Compound, Symmetry, Method, Shear modulus of elasticity [GPa], Young's modulus [GPa]
MoPO4, Cmcm, r2SCAN+U, 59, 151
SrGa5Sb3, P-43m, r2SCAN+rVV10, 32, 78
Ni2VO4, I41/amd, r2SCAN+U, 65, 175
CaTe, P63/mmc, r²SCAN, 26, 63
Y2ScZrO5N, P31m, r²SCAN, 78, 202
Ga2IrO6, P21212, r²SCAN, 88, 231
ZnNiFeGaO5, P-1, r2SCAN+U, 80, 208
GdBrCl, P63mc, r2SCAN+rVV10, 15, 37